First-principles data

r2SCAN+rVV10 predicts that Sn3P4O14 (space group P-1) has an average atomic basin volume of tin from Bader analysis of 19.4 Å³, an average atomic basin volume of phosphorus from Bader analysis of 2.8 Å³ and an average atomic basin volume of oxygen from Bader analysis of 15.3 Å³. r²SCAN predicts that dolomite-type BaTiB2O6 has an average atomic basin volume of barium from Bader analysis of 23.7 Å³, an average atomic basin volume of titanium from Bader analysis of 6.7 Å³, an average atomic basin volume of boron from Bader analysis of 1.6 Å³ and an average atomic basin volume of oxygen from Bader analysis of 14.5 Å³. r2SCAN+rVV10 gives C17H19N (space group P-1) an average atomic basin volume of carbon from Bader analysis of 10.2 Å³, an average atomic basin volume of hydrogen from Bader analysis of 6.6 Å³ and an average atomic basin volume of nitrogen from Bader analysis of 13.1 Å³. r²SCAN predicts that Al2BiLaO6 (space group Imm2) has an average atomic basin volume of lanthanum from Bader analysis of 16.7 Å³, an average atomic basin volume of bismuth from Bader analysis of 16.4 Å³, an average atomic basin volume of aluminum from Bader analysis of 3.1 Å³ and an average atomic basin volume of oxygen from Bader analysis of 11.8 Å³. r²SCAN gives AlFeHf2 (space group P4/mmm) an average atomic basin volume of hafnium from Bader analysis of 15.9 Å³, an average atomic basin volume of iron from Bader analysis of 17.5 Å³ and an average atomic basin volume of aluminum from Bader analysis of 20.0 Å³. r2SCAN+U gives PuMg2Li3O6 (space group C2/m) an average atomic basin volume of lithium from Bader analysis of 3.2 Å³, an average atomic basin volume of magnesium from Bader analysis of 4.6 Å³, an average atomic basin volume of plutonium from Bader analysis of 14.2 Å³ and an average atomic basin volume of oxygen from Bader analysis of 14.9 Å³. r2SCAN+rVV10 gives C10H10N2S6Zn (space group C2/c) an average atomic basin volume of nitrogen from Bader analysis of 13.9 Å³, an average atomic basin volume of hydrogen from Bader analysis of 6.5 Å³, an average atomic basin volume of zinc from Bader analysis of 12.7 Å³, an average atomic basin volume of carbon from Bader analysis of 11.1 Å³ and an average atomic basin volume of sulfur from Bader analysis of 27.9 Å³. r2SCAN+rVV10 gives Sr4Se3S (space group R-3m) an average atomic basin volume of strontium from Bader analysis of 19.3 Å³, an average atomic basin volume of selenium from Bader analysis of 40.7 Å³ and an average atomic basin volume of sulfur from Bader analysis of 37.0 Å³. r2SCAN+rVV10 gives C12H12Dy2N2O16 (space group P-1) an average atomic basin volume of nitrogen from Bader analysis of 10.5 Å³, an average atomic basin volume of hydrogen from Bader analysis of 4.6 Å³, an average atomic basin volume of dysprosium from Bader analysis of 12.9 Å³, an average atomic basin volume of carbon from Bader analysis of 5.9 Å³ and an average atomic basin volume of oxygen from Bader analysis of 15.8 Å³. r2SCAN+rVV10 gives IrTi3S8 (space group R-3m) an average atomic basin volume of titanium from Bader analysis of 8.6 Å³, an average atomic basin volume of iridium from Bader analysis of 15.2 Å³ and an average atomic basin volume of sulfur from Bader analysis of 23.9 Å³. r²SCAN gives RbTa3O12Te2 (space group Pbcm) an average atomic basin volume of rubidium from Bader analysis of 24.2 Å³, an average atomic basin volume of tantalum from Bader analysis of 9.2 Å³, an average atomic basin volume of tellurium from Bader analysis of 17.9 Å³ and an average atomic basin volume of oxygen from Bader analysis of 14.5 Å³. r2SCAN+U gives RhCe4Br5 (space group C2/m) an average atomic basin volume of cerium from Bader analysis of 24.0 Å³, an average atomic basin volume of rhodium from Bader analysis of 32.6 Å³ and an average atomic basin volume of bromine from Bader analysis of 37.8 Å³. r²SCAN gives Nb2Bi2RaO9 (space group Fmm2) an average atomic basin volume of radium from Bader analysis of 22.6 Å³, an average atomic basin volume of bismuth from Bader analysis of 20.3 Å³, an average atomic basin volume of niobium from Bader analysis of 9.3 Å³ and an average atomic basin volume of oxygen from Bader analysis of 13.7 Å³. r²SCAN gives Nb2YSi2 (space group I4/mmm) an average atomic basin volume of yttrium from Bader analysis of 15.4 Å³, an average atomic basin volume of niobium from Bader analysis of 17.3 Å³ and an average atomic basin volume of silicon from Bader analysis of 22.1 Å³. r2SCAN+rVV10 predicts that Ag2HfBr6 (space group R-3) has an average atomic basin volume of silver from Bader analysis of 20.8 Å³, an average atomic basin volume of hafnium from Bader analysis of 12.5 Å³ and an average atomic basin volume of bromine from Bader analysis of 32.8 Å³. r2SCAN+rVV10 gives C14H15ClN2OPd (space group P-1) an average atomic basin volume of nitrogen from Bader analysis of 11.9 Å³, an average atomic basin volume of hydrogen from Bader analysis of 6.4 Å³, an average atomic basin volume of palladium from Bader analysis of 22.1 Å³, an average atomic basin volume of carbon from Bader analysis of 10.4 Å³, an average atomic basin volume of oxygen from Bader analysis of 15.1 Å³ and an average atomic basin volume of chlorine from Bader analysis of 33.9 Å³. r2SCAN+rVV10 predicts that HfZrBi4 (space group P2/m) has an average atomic basin volume of hafnium from Bader analysis of 19.9 Å³, an average atomic basin volume of zirconium from Bader analysis of 18.8 Å³ and an average atomic basin volume of bismuth from Bader analysis of 33.2 Å³. r²SCAN gives ZnBa2B6O12 (space group P-1) an average atomic basin volume of barium from Bader analysis of 24.6 Å³, an average atomic basin volume of zinc from Bader analysis of 11.1 Å³, an average atomic basin volume of boron from Bader analysis of 1.5 Å³ and an average atomic basin volume of oxygen from Bader analysis of 15.8 Å³. r²SCAN gives InAgSr (space group Pnma) an average atomic basin volume of strontium from Bader analysis of 20.9 Å³, an average atomic basin volume of silver from Bader analysis of 29.8 Å³ and an average atomic basin volume of indium from Bader analysis of 30.7 Å³. r²SCAN gives Pt3YO6 (space group Cmmm) an average atomic basin volume of yttrium from Bader analysis of 12.0 Å³, an average atomic basin volume of platinum from Bader analysis of 15.8 Å³ and an average atomic basin volume of oxygen from Bader analysis of 10.6 Å³. r2SCAN+rVV10 predicts that CaPt2Bi2 (space group P21/m) has an average atomic basin volume of calcium from Bader analysis of 14.7 Å³, an average atomic basin volume of platinum from Bader analysis of 26.7 Å³ and an average atomic basin volume of bismuth from Bader analysis of 27.2 Å³. r²SCAN gives InCaRbF6 (space group Imma) an average atomic basin volume of rubidium from Bader analysis of 31.8 Å³, an average atomic basin volume of calcium from Bader analysis of 11.6 Å³, an average atomic basin volume of indium from Bader analysis of 11.1 Å³ and an average atomic basin volume of fluorine from Bader analysis of 18.1 Å³. r²SCAN gives GaPd6Te (space group P4/mmm) an average atomic basin volume of palladium from Bader analysis of 15.7 Å³, an average atomic basin volume of gallium from Bader analysis of 12.2 Å³ and an average atomic basin volume of tellurium from Bader analysis of 18.8 Å³. r²SCAN predicts that AuYLa2 (space group P4mm) has an average atomic basin volume of lanthanum from Bader analysis of 33.9 Å³, an average atomic basin volume of yttrium from Bader analysis of 21.8 Å³ and an average atomic basin volume of gold from Bader analysis of 33.5 Å³. r2SCAN+rVV10 predicts that Zn2HgRb2Se4 (space group C2/m) has an average atomic basin volume of rubidium from Bader analysis of 27.9 Å³, an average atomic basin volume of mercury from Bader analysis of 23.3 Å³, an average atomic basin volume of zinc from Bader analysis of 14.3 Å³ and an average atomic basin volume of selenium from Bader analysis of 34.3 Å³. r2SCAN+U gives U3NaO8 (space group P-62m) an average atomic basin volume of sodium from Bader analysis of 7.8 Å³, an average atomic basin volume of uranium from Bader analysis of 15.3 Å³ and an average atomic basin volume of oxygen from Bader analysis of 15.0 Å³. r²SCAN gives Al4Ir2Ca (space group Pnma) an average atomic basin volume of calcium from Bader analysis of 12.5 Å³, an average atomic basin volume of iridium from Bader analysis of 36.8 Å³ and an average atomic basin volume of aluminum from Bader analysis of 8.8 Å³. r²SCAN gives cubic perovskite PaRbO3 an average atomic basin volume of rubidium from Bader analysis of 22.7 Å³, an average atomic basin volume of protactinium from Bader analysis of 15.7 Å³ and an average atomic basin volume of oxygen from Bader analysis of 15.2 Å³. r²SCAN gives IrWVTi (space group F-43m) an average atomic basin volume of titanium from Bader analysis of 8.8 Å³, an average atomic basin volume of vanadium from Bader analysis of 9.6 Å³, an average atomic basin volume of tungsten from Bader analysis of 18.2 Å³ and an average atomic basin volume of iridium from Bader analysis of 21.5 Å³. r2SCAN+U gives Mn3Mg2O7 (space group P-1) an average atomic basin volume of magnesium from Bader analysis of 5.0 Å³, an average atomic basin volume of manganese from Bader analysis of 7.4 Å³ and an average atomic basin volume of oxygen from Bader analysis of 13.6 Å³. r2SCAN+rVV10 predicts that Ca3GeSe4 (space group Pmm2) has an average atomic basin volume of calcium from Bader analysis of 13.7 Å³, an average atomic basin volume of germanium from Bader analysis of 19.9 Å³ and an average atomic basin volume of selenium from Bader analysis of 35.2 Å³. r2SCAN+U predicts that NpCs3F6 (space group C2/m) has an average atomic basin volume of cesium from Bader analysis of 38.3 Å³, an average atomic basin volume of neptunium from Bader analysis of 19.9 Å³ and an average atomic basin volume of fluorine from Bader analysis of 19.3 Å³.